Computed values

MAX-phase Ta2GaC, manganese incorporated on the tantalum sublattice (MnTa), site fraction 1/16 by PBEsol+DMFT -> largest lasting moment of a d shell in the paramagnet 2.616 μB, largest instantaneous moment of a d shell 3.076 μB
scheelite SrWO4 by PET-OMat-S (machine-learned potential) -> shear modulus (Hill average) 27.47 GPa, Young's modulus (Hill average) 71.85 GPa, elastic constant C11 106.3 GPa, elastic constant C12 55.60 GPa, elastic constant C13 37.51 GPa, elastic constant C33 91.65 GPa
NiBi4 [P4/nbm] by v2-sregTM -> density of states within about 0.2 eV of the Fermi level 0.484 states/eV per atom
AgCo2GaF8 [Cmmm], neutral gallium-on-cobalt antisite (GaCo), pure-element reservoirs, 24-atom supercell by DFT (PBEsol) (remark: not the ground state) -> formation energy -1.93 eV
Ga2AlSb3 [Pmm2] by HSE06 hybrid DFT -> computed widest gap near the Fermi level 1.050 eV, computed gap between filled and empty levels 1.050 eV
MoPd6Al [P4/mmm], tungsten incorporated on the molybdenum sublattice (WMo), site fraction 1/4 by MACE-MPA-0 (machine-learned potential) -> substitution energy -0.04 eV
YSc2InN4 [Pmmm], Ga substituting for In, 1 in 4 by HSE06 hybrid DFT -> computed widest gap near the Fermi level 1.726 eV, computed gap between filled and empty levels 1.726 eV
Ca5NbN4F2 [Amm2] by SCAN+rVV10 -> density of states within about 0.4 eV of the Fermi level 0.195 states/eV per atom
CsScS2 [R3m], P substituting for S (site 2 of 2), 1 in 14 by MACE-MPA-0 (machine-learned potential) -> substitution energy 2.39 eV
Zr3O [P6322], palladium incorporated on the zirconium sublattice (PdZr), site fraction 1/18 by DFT-LDA (remark: doubtful: it includes the strain energy of another functional's geometry) -> substitution energy 0.56 eV
HfPd3Ga2 [P-3m1] by r²SCAN+SOC -> density of states within about 0.4 eV of the Fermi level 0.422 states/eV per atom
Ti2Nb2C3N [R-3m], lead incorporated on the titanium sublattice (PbTi), site fraction 1/8 by DFT (PBEsol) -> density of states within about 0.4 eV of the Fermi level 0.372 states/eV per atom
Ti2AlSn [P4/mmm] by DFT-LDA -> density of states within about 0.4 eV of the Fermi level 0.798 states/eV per atom
Ti5In [P-62m] by HSE06 hybrid DFT -> density of states within about 0.2 eV of the Fermi level 0.540 states/eV per atom
ordered Zr0.5Ti0.5O2 [I41md], neutral vacancy on the zirconium sublattice (VZr), periodic cell with 36 atoms by MS2 -> net spin moment of the cell 3.988 μB, largest spin moment on one atom 0.849 μB
Cu9ZnGa2 [P4/mmm], neutral hydrogen interstitial (H_{i}), periodic cell with 48 atoms by HSE06 hybrid DFT -> density of states within about 0.4 eV of the Fermi level 0.207 states/eV per atom
ordered Ta0.5Nb0.5Mo [P4/mmm] by HSE06 hybrid DFT -> density of states within about 0.2 eV of the Fermi level 0.536 states/eV per atom, mean Fermi velocity 8.214 10⁵ m/s
AgTeSe4 [P2/c] by optPBE-vdW -> density of states within about 0.4 eV of the Fermi level 0.439 states/eV per atom
BaRhIrSn2 [P4/nmm], (1 0 0) slab, 4.6 Å slab by HSE06 hybrid DFT (remark: doubtful: it includes the strain energy of another functional's geometry) -> surface energy 0.82 J/m²
ReCr5 [P-1] by HSE06 hybrid DFT -> computed band gap 0.00 eV
Si4CGe3 [Pmm2], neutral vacancy on the germanium sublattice (VGe) (site 1 of 2), pure-element reservoirs, 32-atom supercell by r²SCAN+rVV10 -> formation energy 2.29 eV
PtAu2Cu4 [I4/mmm], neutral copper-on-gold antisite (CuAu), pure-element reservoirs, 28-atom supercell by r²SCAN+SOC (remark: doubtful: it includes the strain energy of another functional's geometry) -> formation energy 0.39 eV
BaCaCdSb2 [Cmc21], (100) surface, 4.7 Å film by HSE06 hybrid DFT -> mean distance to the nearest neighbour 2.996 Å, distance between the film's outermost nuclei 2.690 Å, shortest distance between two atoms 2.871 Å
Hf2MoPd [Fm-3m], (1 1 0) slab, 4.6 Å slab by r²SCAN+D3(BJ)+SOC -> work function 4.12 eV
LaIrGe2, slab model of the (001) surface, slab thickness of about 9 Å by HSE06 hybrid DFT -> density of states within about 0.2 eV of the Fermi level 0.435 states/eV per atom
Sr2ZrTiO6 [I4/m], (1 0 0) slab, 5.6 Å slab by DFT (PBEsol) -> surface energy 1.00 J/m²
Y2BiO2 [I4/mmm], magnesium incorporated on the yttrium sublattice (MgY), site fraction 1/10 by r2SCAN meta-GGA -> lattice constant a 3.842 Å, lattice constant c 13.74 Å, mean distance from the doped site to its 4 nearest neighbours 2.015 Å, change in volume per atom 0.499 %
Mg2HfIn [P4/mmm] by r2SCAN meta-GGA -> density of states within about 0.4 eV of the Fermi level 0.416 states/eV per atom
ordered Ga0.625Al0.375N [Pm], indium incorporated on the gallium sublattice (InGa) (site 2 of 5), 10% In doping by SCAN0 -> computed widest gap near the Fermi level 4.568 eV, computed gap between filled and empty levels 4.568 eV
Y3Cu2Pd2Ga4 [Cm] by DFT (PBEsol) -> volume 18.0 Å³ per atom
MgZn3SeTe3 [Cm] by PET-OMAD-S (machine-learned potential) -> bulk modulus 47 GPa
Zr3Ti3Ge2Si [P-62m] by DFT (PBEsol) -> volume 17.5 Å³ per atom